DFT results

According to PET-OMat-S (machine-learned potential), BeFeNi2 [P4/mmm] (+1.5% biaxial strain in the (001) plane) has a volume of 10.2 Å³/atom.
At the GGA-PBE level, GaAl₂As₃ [I4̄m2, tetragonal] (-2% biaxial strain in the (001) plane) shows a volume of 23.1 Å³/atom.
At the r²SCAN level, a sheet of MnFeBr4 (+1% uniaxial strain in its plane, at right angles to a shortest lattice vector) (remark: doubtful: the run may have ended in a false, metastable or unconverged electronic or spin state) shows a work function of 5.16 eV.
At the PBE+D3(BJ) level, GaSb3Te6 [Cm] shows a volume of 30.5 Å³/atom.
According to HSEsol, Co4GeSi3 [R3] (at 3 GPa) has a calculated band gap of 0.00 eV.
At the GGA-PBE level, FeNi₅O₆ [C2/m, monoclinic] (+1% biaxial strain in the (001) plane) (remark: not the ground state) shows a lattice constant a of 15.73 Å, a lattice constant b of 3.027 Å, a lattice constant c of 5.149 Å, a density of 6.386 g/cm³, a mean distance to the nearest neighbour of 2.099 Å and a shortest distance from Fe to its first shell of neighbours of 2.077 Å.
At the GGA-PBE level, RuCoNi₂Si₈ [P2/m, monoclinic] (at 5 GPa) shows a density of states within about 0.4 eV of the Fermi level of 0.276 states/eV per atom.
At the rev-vdW-DF2 level, HfPtSe4 [P-3m1] shows a volume of 23.2 Å³/atom.